Calculations on the gas-phase ligand exchange TiHCpCl2 + SiH4 → TiH2CpCl + SiH3Cl with ωB97X-D3(BJ) yield a newly formed Ti–H bond distance in product 1 of 1.68 angstrom, a Mayer bond order (MBO) of the newly formed Ti–H bond in the first product of 0.94, a Hirshfeld charge q(Ti) in the first product of 0.34 e, a r(Si–Cl) for the bond formed in the second product of 2.05 angstrom, a Si-Cl Mayer BO (bond formed, product 2) of 1.13 and a q<sub>Hirshfeld</sub>(Si) in product 2 of 0.34 e.